Ta$_2$MoAs$_6$ (space group C222) / PET-OMAD-S (machine-learned potential) (remark: doubtful: it relaxed to a cell whose proportions differ from the given one's by over 8%) / heat of formation -0.11 eV/atom
Ag2CuAu9 (space group C2/m) / WC (remark: doubtful: it includes the strain energy of another functional's geometry) / heat of formation -0.03 eV/atom
antiperovskite Ni$_3$GaC / DFT (r2SCAN) / heat of formation -0.09 eV/atom
GaSiGe2C3N (space group Pm) / DFT (PBEsol) / heat of formation 0.00 eV/atom